{"formula": "tetragonal HfTaNb2N4", "sg": "P4mm", "xc": "GGA-PBEsol", "heat of formation [eV/atom]": -1.32}
{"formula": "tetragonal NiRhAl2", "sg": "P4/mmm", "xc": "revPBE", "heat of formation [eV/atom]": -0.86}
{"formula": "GaAlPSb", "sg": "P3m1", "xc": "GGA-PBEsol", "heat of formation [eV/atom]": -0.24}
{"formula": "ε-TiH2", "xc": "PET-OMAD-S (machine-learned potential)", "heat of formation [eV/atom]": -0.60, "measured": "formation enthalpy -144.3 kJ/mol, or -0.4985 eV/atom (298.15 K)"}
{"formula": "hexagonal ZrWGe2", "sg": "P-6m2", "xc": "PET-OMat-S (machine-learned potential)", "heat of formation [eV/atom]": 0.02}
{"formula": "hexagonal SrCdSi", "sg": "P-6m2", "xc": "r²SCAN", "heat of formation [eV/atom]": -0.40}
{"formula": "BaCa3S4", "sg": "Pm-3m", "xc": "AM05", "heat of formation [eV/atom]": -2.11}
{"formula": "trigonal ScInGaN3", "sg": "P3m1", "xc": "SevenNet-0 (machine-learned potential)", "heat of formation [eV/atom]": -0.55}
{"formula": "rhombohedral ordered MgSi0.5Ge0.5O3", "sg": "R3", "xc": "BLYP+D3(BJ)", "heat of formation [eV/atom]": -2.63}
{"formula": "willemite-II Si3N4", "xc": "GGA-PBE", "remark": "doubtful: it includes the strain energy of another functional's geometry", "heat of formation [eV/atom]": -1.00, "measured": "Si3N4 (β, P63): formation enthalpy -827.8 kJ/mol"}
{"formula": "Ti2CAl MAX phase", "sg": "P63/mmc", "xc": "GGA-PBEsol", "heat of formation [eV/atom]": -0.77}
{"formula": "cubic ordered Mg2Sn0.75Si0.25", "sg": "Pm-3m", "xc": "GGA-PBE", "heat of formation [eV/atom]": -0.17}
{"formula": "tetragonal Ni2Si", "sg": "I4/mmm", "xc": "r²SCAN", "remark": "doubtful: it includes the strain energy of another functional's geometry", "heat of formation [eV/atom]": -0.39, "measured": "Ni2Si (Pnma): formation enthalpy -0.481 eV/atom"}
{"formula": "MoW2", "sg": "P-3m1", "xc": "PET-OMat-S (machine-learned potential)", "heat of formation [eV/atom]": -0.01}
{"formula": "hexagonal NbRh", "sg": "P63/mmc", "xc": "r²SCAN", "heat of formation [eV/atom]": -0.12}
{"formula": "tetragonal Tl2CdCl4", "sg": "I4/mmm", "xc": "vdW-DF2", "heat of formation [eV/atom]": -1.36}
{"formula": "cubic ordered Sn0.75Si0.25C", "sg": "P-43m", "xc": "GGA-PBEsol", "heat of formation [eV/atom]": 0.56}
{"formula": "tetragonal Ga2BAs2Sb", "sg": "I-4m2", "xc": "GGA-PBEsol", "heat of formation [eV/atom]": 0.08}
{"formula": "W3Ta2", "sg": "R-3m", "xc": "optB88-vdW", "remark": "doubtful: it includes the strain energy of another functional's geometry", "heat of formation [eV/atom]": -0.11}
{"formula": "perovskite Ti3AlC", "xc": "DFT-LDA", "heat of formation [eV/atom]": -0.66}
{"formula": "cubic LiZnP", "sg": "F-43m", "xc": "GGA-PBEsol", "heat of formation [eV/atom]": -0.55}
{"formula": "trigonal CaTa2O6", "sg": "P-31m", "xc": "r²SCAN", "heat of formation [eV/atom]": -3.27}
{"formula": "cubic TiMo", "sg": "Pm-3m", "xc": "r²SCAN", "heat of formation [eV/atom]": -0.01}
{"formula": "Cu3Au-type Pd3Sn", "xc": "GGA-PBE", "heat of formation [eV/atom]": -0.50}